formula; symmetry; system; functional; result
La₆Sb₃PSe₂; C2/m; -; MACE-MPA-0 (machine-learned potential); lowest zone-centre optic mode frequency (negative when imaginary) 51.21 cm⁻¹
Bi3Sb2Se2; C2/m; -; PET-OMAD-S (machine-learned potential); lowest zone-centre optic mode frequency (negative when imaginary) 18.64 cm⁻¹
C₂H₆Br₂SSe; P2₁/c; under 1 GPa; rVV10; lowest zone-centre optic mode frequency (negative when imaginary) 18.47 cm⁻¹
Sr₂AuSbO₆; C2/m; -; MACE-MPA-0 (machine-learned potential); lowest zone-centre optic mode frequency (negative when imaginary) 81.14 cm⁻¹
Sc₃Hf₂N₄; R-3m; -; PBEsol; lowest zone-centre optic mode frequency (negative when imaginary) 68.18 cm⁻¹
Sn₂ZnBi₂; I4/mmm; -; PET-OMat-S (machine-learned potential); lowest zone-centre optic mode frequency (negative when imaginary) -66.90 cm⁻¹
Fe₂PtNiN; P4/mmm; -; PBEsol; lowest zone-centre optic mode frequency (negative when imaginary) 117.0 cm⁻¹
PbZnTe₂; R3m; (0001) biaxial strain, ε = +2%; r2SCAN+D3(BJ); lowest zone-centre optic mode frequency (negative when imaginary) 25.56 cm⁻¹
AuAs₃O₈; C2/m; -; MACE-MPA-0 (machine-learned potential); lowest zone-centre optic mode frequency (negative when imaginary) -65.21 cm⁻¹
Ca2CoZnO6; C2/m; -; PET-OMat-S (machine-learned potential); lowest zone-centre optic mode frequency (negative when imaginary) 65.21 cm⁻¹
C₁₀H₁₀Cl₂HgN₆O₂; P-1; under 4.5 GPa; r2SCAN+D3(BJ); lowest zone-centre optic mode frequency (negative when imaginary) 25.70 cm⁻¹
Mn3FeNi2; P4/mmm; -; MEAM (force field); lowest zone-centre optic mode frequency (negative when imaginary) 131.8 cm⁻¹
Sc5Pt4In; P4/mmm; -; PET-OMat-S (machine-learned potential); lowest zone-centre optic mode frequency (negative when imaginary) 38.71 cm⁻¹
Ba₄SbTe₂Cl; I4/mmm; -; PET-MAD-S 1.6+D3(BJ) (machine-learned potential); lowest zone-centre optic mode frequency (negative when imaginary) 40.49 cm⁻¹
Ca₂CdAuZn₄; Pm; -; PET-MAD-S 1.6 (machine-learned potential); lowest zone-centre optic mode frequency (negative when imaginary) 50.73 cm⁻¹
HfSeHBr; R3m; -; rev-vdW-DF2; lowest zone-centre optic mode frequency (negative when imaginary) 119.3 cm⁻¹
Li2CAs2; I4/mmm; -; PBEsol; lowest zone-centre optic mode frequency (negative when imaginary) 40.41 cm⁻¹
Au₆InSb; I4/mmm; -; PBEsol; lowest zone-centre optic mode frequency (negative when imaginary) 27.70 cm⁻¹
TiPtNi2Ge2; P4mm; -; PET-OMat-S (machine-learned potential); lowest zone-centre optic mode frequency (negative when imaginary) 66.87 cm⁻¹
rock-salt indium nitride; -; (001) biaxial strain, ε = -0.8%; PBEsol; lowest zone-centre optic mode frequency (negative when imaginary) 244.1 cm⁻¹
Li2SiTe3; Imm2; -; PET-OMAD-S+D3(BJ) (machine-learned potential); lowest zone-centre optic mode frequency (negative when imaginary) 31.49 cm⁻¹
TaRuCo₂; P4/mmm; under uniaxial strain of +2.4% in the [100] direction, other dimensions fixed; PBEsol; lowest zone-centre optic mode frequency (negative when imaginary) 137.1 cm⁻¹
Cd2SnGeBi4; Ama2; -; MACE-MPA-0 (machine-learned potential); lowest zone-centre optic mode frequency (negative when imaginary) 12.83 cm⁻¹
Zn₈SeTe₇; Pmm2; -; MACE-MPA-0 (machine-learned potential); lowest zone-centre optic mode frequency (negative when imaginary) 40.83 cm⁻¹
SrMgAuSi₂; I-4m2; -; PBEsol; lowest zone-centre optic mode frequency (negative when imaginary) 86.62 cm⁻¹
delta-TiH2; Fm-3m; -1% uniaxial strain along [110]; PBEsol; lowest zone-centre optic mode frequency (negative when imaginary) 1136 cm⁻¹
CaCuZnGe₂; I-4m2; -; HSE06; lowest zone-centre optic mode frequency (negative when imaginary) 62.28 cm⁻¹
YAlCO; P63mc; -; PBEsol; "lowest zone-centre optic mode frequency (negative when imaginary) 101.5 cm⁻¹; average high-frequency dielectric constant 7.596; strong optical absorption onset E_onset at 10 μm⁻¹ 2.429 eV; reflectance (589 nm) 30.00 %; refractive index at 589 nm 3.422; optical constant k at λ = 589 nm 0.044"
AlW₄Mo₅; P4/mmm; -; MACE-MPA-0 (machine-learned potential); lowest zone-centre optic mode frequency (negative when imaginary) 53.79 cm⁻¹
TiCoCuIr; F-43m; -; PET-OMat-S (machine-learned potential); lowest zone-centre optic mode frequency (negative when imaginary) 105.0 cm⁻¹
C8H18N2O4; C2/m; -; r2SCAN+D3(BJ); lowest zone-centre optic mode frequency (negative when imaginary) -84.92 cm⁻¹
Cd₄HgZnTe₆; P3m1; -; Stillinger-Weber (force field); lowest zone-centre optic mode frequency (negative when imaginary) 22.26 cm⁻¹